First-principles data

1. supported Mo_3 cluster on bare α-Al2O3(0001), unreacted with the surface: r²SCAN+rVV10 (remark: this method missed its lab check; the flat form isn't level) energy of the heaped or upright form less the flat-lying form 0.35 eV
2. β-carborundum, titanium substituting for silicon, neutral charge state: r²SCAN + T-matrix and Boltzmann transport (remark: this method missed its lab check; may not be converged in the phonon mesh) threshold defect concentration (10% decrease in lattice thermal conductivity κ_lat, 300 K) 6.5e+18 cm^-3, threshold defect concentration (50% decrease in lattice thermal conductivity κ_lat, 300 K) 1.5e+20 cm^-3
3. gas-phase dissociative electron attachment e⁻ + C5Me5H → C10H15⁻ (SMILES [CH2]C1=C(C)C(C)C(C)=C1C) + H, parent molecule: pentamethylcyclopentadiene: ωB97M-V//ωB97X-D3(BJ) (remark: not checked against measurements) thermodynamic threshold energy at 0 K 3.16 eV
4. isolated neutral Sb–Tl atom pair, lowest potential curve found, separated-atom asymptote set to zero: scalar-relativistic ωB97M-V (remark: not checked against measurements) interaction energy ΔE_int at 0.9 Å 561.4 eV, interaction energy ΔE_int at 1 Å 357.3 eV, interaction energy ΔE_int at 1.1 Å 227.8 eV
5. polar orthorhombic (Pca21) ZrO2 with Si on 6.25% of the cation sites and uncompensated vacancies on 1.56% of the O sites, stress-free, one quasi-random Zr30Si2O63 cell, uniform polarization reversal through the tetragonal structure: r²SCAN+rVV10 (remark: this method missed its lab check; the path passes a structure below both polar states; real films switch at far lower fields) intrinsic coercive field for forward switching, from the steepest slope of the energy path 29.5 MV/cm, intrinsic switching field from the maximum slope of the energy path, backward 10.7 MV/cm
6. clean Cu(111), reaction Ru(EtCp)2 → C14H17Ru* + H* (by C-H scission; Ru(EtCp)2 = bis(ethylcyclopentadienyl)ruthenium) at a full inhibitor layer of acetylacetone (enol) (bound by Hacac → C5H7O2* + ½ H2; 2.7 per nm²), slab cell with a surface area of 1.48 nm²: r²SCAN+rVV10 (remark: an unconfirmed saddle; the inhibitors move aside, over an unknown barrier) Bader charge on the reacting Cu atom in the transition state 0.17 e, Bader charge on the reacting C atom in the transition state -0.28 e, Bader charge on the reacting H atom in the transition state -0.04 e
7. a-TiO2 with an OH site density of 4.1 sites/nm², reaction O-H* + Hf(NMe2)4 → O-Hf(NMe2)3* + HNMe2 (Hf(NMe2)4 = tetrakis(dimethylamido)hafnium) at a full inhibitor layer of butylphosphonic acid (bound by BuPO3H2 + OH* → PC4H10O3* + H2O; 3.4 per nm²), less one molecule per cell,, in-plane cell area 1.46 nm², pressure of the gas 10 Pa: transition-state theory on optB88-vdW//r²SCAN+rVV10 (remark: not checked against measurements; an unconfirmed saddle; one patch of a glass that a learned potential made; the reference layer relaxed to a lower form; the separated products may be too high; with estimated vibrations) log10 of the net rate per site in s⁻¹ at 150 °C, for this reaction in the absence of competing ones -11.7, log10 of the net rate per site in s⁻¹ at 250 °C, for this reaction in the absence of competing ones -9.7, log10 of the net rate per site in s⁻¹ at 350 °C, for this reaction in the absence of competing ones -8.4
8. H interstitial in amorphous InGaZnO4 (cooling rate 3 K/ps), N = 168 atoms, sample 4, EF − E_CBM = 0, with respect to ½H2: HSE06 (relaxed in HSE06) (remark: a learned potential made the glass; not checked against measurements) defect formation energy at the lowest-energy site, q = +1 -0.89 eV, lowest formation energy over sites at charge -1, considering only hydride configurations at -1 0.90 eV, formation energy of the charge -1 defect at its most stable site as an OH group with two electrons trapped alongside 0.53 eV
9. sulfur incorporated at one Si lattice site 1.9 Å beneath the TaSi2(10-12) surface (Si-terminated): RPBE on rescaled rev-vdW-DF2 geometries (remark: the same calculation in rev-vdW-DF2 missed its lab check on pure metals) substitution energy of S for Si (S referenced to gas-phase H2S minus H2, Si to solid Si) 0.82 eV, impurity segregation energy, E(this site) − E(same site type 4.2 Å deep) -0.42 eV
10. LuNi2Ge2 (I4/mmm), r2SCAN structure: LAK resistivity–mean free path product for transport along a, constant-λ approximation 12.2 ×10⁻¹⁶ Ω m², (ρ₀λ)_c, constant mean free path 8.59 ×10⁻¹⁶ Ω m², ρ·λ (constant-MFP model, with ρ taken as 3/Tr σ) 10.7 ×10⁻¹⁶ Ω m²
11. the reaction Rh(C2H4)2(acac)* → Rh(CH3C(O)CHC(CH2)O)(C2H4)2* + H* on Rh(111) precovered with 23.5 B per nm², 1.57 nm² cell, acac: acetylacetonate: harmonic transition-state theory on RPBE//rev-vdW-DF2 (remark: the surface itself rearranges; the layer rearranges into a lower form than its reference; the layer has a lower arrangement that the search missed; the search may have missed a lower arrangement of the layer) log10 of the site-normalized backward rate constant in s⁻¹ at unit coverages, 300 °C -8.2
12. isolated neutral Ir–Bi atom pair, interaction energy as a fraction of the bare internuclear repulsion, lowest state identified: scalar-relativistic r²SCAN (remark: not checked against measurements; lacks spin-orbit coupling, which matters here) ratio of the interatomic potential to the unscreened nuclear Coulomb repulsion at 2 Å 7.59e-06, ratio of the interatomic potential to the unscreened nuclear Coulomb repulsion at 2.2 Å -5.13e-05, ratio of the interatomic potential to the unscreened nuclear Coulomb repulsion at 2.4 Å -7.12e-05
13. breaking of the silicon-silicon bond in Si(SiH3)2(OH)-SiH3 (a molecular model of silicon) by the HF2⁻ ion in water, extra explicit waters: 3, etchant: 1 M, mechanism: associative, path: alternative to the lowest found: r²SCAN-D4/SMD//B3LYP-D4 (remark: this method missed its lab check) free energy of activation ΔG_act (25 °C, max. rise from reactants or any prior minimum) 80.4 kJ mol⁻¹
14. adlayer of WCp on Si-terminated tetragonal WSi2(112), lateral cell area: 1.66 nm²: optB88-vdW//rev-vdW-DF2 (remark: not checked against measurements; the surface itself rearranges; at best metastable in rev-vdW-DF2; a forced packing, past saturation) adlayer formation energy per adsorbate at 5.4/nm², with bulk W, gaseous CH4 and gaseous H2 as reference states 6.71 eV
15. gas-phase reaction SnH3Br → SnH2Br + H: a collision-limit estimate on ωB97M-V//PBE0-D3(BJ) (remark: not checked against measurements) log10 of the upper limit to the high-pressure-limit rate constant (s⁻¹) at 200 °C -16.9, log10 of the upper limit to the high-pressure-limit rate constant (s⁻¹) at 300 °C -10.9, log10 of the upper limit to the high-pressure-limit rate constant (s⁻¹) at 400 °C -6.7
16. an isolated pair of neutral Cl and Br atoms, lowest electronic state found, the interaction energy over the bare nuclei's repulsion: scalar-relativistic r²SCAN (remark: not checked against measurements) ratio of the interatomic potential to the unscreened nuclear Coulomb repulsion at 0.2 Å 0.257, ratio of the interatomic potential to the unscreened nuclear Coulomb repulsion at 0.25 Å 0.197, ratio of the interatomic potential to the unscreened nuclear Coulomb repulsion at 0.3 Å 0.153, ratio of the interatomic potential to the unscreened nuclear Coulomb repulsion at 0.35 Å 0.123, ratio of the interatomic potential to the unscreened nuclear Coulomb repulsion at 0.4 Å 0.101, ratio of the interatomic potential to the unscreened nuclear Coulomb repulsion at 0.45 Å 0.0838
17. Mn at the symmetric [1-210] tilt grain boundary with (10-12) boundary plane in hcp Ru, 1 solute atom per 0.69 nm²: RPBE (remark: only its sign in r2SCAN was checked against measurements) ΔW_sep per solute atom (Rice-Wang), solute at the most stable site of either fracture surface, negative for embrittlement -0.16 eV
18. gas-phase reaction GaCl3(NH3) → GaCl3 + NH3: PBE0-D3(BJ) (remark: this method missed its lab check) bond dissociation enthalpy, ΔH_298 127.7 kJ mol⁻¹, entropy of reaction, ΔS_rxn (T = 298 K, P = 1 bar) 135 J/(mol K)
19. amorphous InGaZnO_x (In/Ga/Zn molar ratio 2/2/1), In atom (bonded to 6 O at 2.11 to 2.45 Å), no defects, quench #4: r²SCAN with semicore states (remark: such values missed their lab check, which had only other elements; a learned potential made the glass; the sign means little, as η is near 1) indium-115 quadrupolar coupling C_Q -163 MHz
20. isolated neutral Na–Re atom pair, lowest-lying state found, central collision (b = 0), energy in the centre-of-mass frame: scalar-relativistic PBE0 (remark: not checked against measurements; lacks spin-orbit coupling, which matters here) r_min at 1 eV 2.185 Å, r_min at 3 eV 1.924 Å, r_min at 10 eV 1.576 Å, r_min at 30 eV 1.285 Å, r_min at 100 eV 0.992 Å
21. wurtzite ZnO with Ca on 8.33% of the cation sites, (0001) film at +1% biaxial strain, one quasi-random Zn44Ca4O48 cell, single domain: r²SCAN+rVV10 clamped-ion piezoelectric constant e33 -0.61 C m⁻², internal-strain term of e33 2.29 C m⁻², C33 (clamped-ion) 276 GPa
22. aqueous Si-N bond scission in Si(OH)3-NHSiF3 (a cluster representing silicon nitride) by HF in the presence of H3O⁺, explicit solvation by 3 extra waters, 1 molar etchant in preassociated form, associative channel: B3LYP-D4/C-PCM (remark: this method missed its lab check; ωB97M-V's Si-N barriers are far below those from measured etch rates) Gibbs free energy increase at 25 °C between the two points that define the ωB97M-V barrier 54.0 kJ mol⁻¹
23. gaseous Rh(OAc)3, name: tris(acetato)rhodium: ωB97M-V//ωB97X-D3(BJ) cation relaxation energy (E_relaxed − E_neutral geometry) -0.20 eV, E(anion, optimized) − E(anion, neutral geometry) -1.63 eV
24. reaction CFCl2(g) + e⁻ → CCl2(g) + F⁻(g): PBE0-D3(BJ)//ωB97X-D3(BJ) (remark: not checked against measurements) thermodynamic threshold energy at 0 K 1.12 eV